diamond cubic Si (Fd-3m), Al on Si's site next to interstitial C, charge 0, spin 1/2, about C2v symmetry, nucleus: Si with 4 Si at 2.34 to 2.36 Å, 5.26 Å from the atom with the most spin, mean of 4 alike
functional: DD-PBE0 on HSE06 geometries
remark: the isotropic part lacks core polarization
isotropic hyperfine interaction with the ²⁹Si nucleus: -12.2 MHz
anisotropic ²⁹Si hyperfine constant b (A∥ = a + 2b): -1.46 MHz

beta-Si3N4 (P63/m), Sb on N's site, charge -3, spin 1/2, on the N site with 3 Si at a mean 1.74 Å, about C1 symmetry, nucleus: Si with 2 N at 1.78 to 1.79 Å, 1 Sb at 2.39 Å and 1 Si at 2.40 Å, 2.39 Å from the atom with the most spin
functional: DD-PBE0 on HSE06 geometries
remark: this charge is never the stable one; the isotropic part lacks core polarization
isotropic hyperfine interaction with the ²⁹Si nucleus: -110 MHz
anisotropic ²⁹Si hyperfine constant b (A∥ = a + 2b): -7.38 MHz

3C-silicon carbide (F-43m), interstitial nitrogen (N_i), 3C polytype, charge 0, spin 1/2, about C2v symmetry, nucleus: Si with 4 C at 1.79 to 1.90 Å, 1.79 Å from the atom with the most spin, mean of 2 alike
functional: DD-PBE0 on HSE06 geometries
remark: the isotropic part lacks core polarization
isotropic hyperfine interaction with the ²⁹Si nucleus: 34.1 MHz
anisotropic ²⁹Si hyperfine constant b (A∥ = a + 2b): 0.91 MHz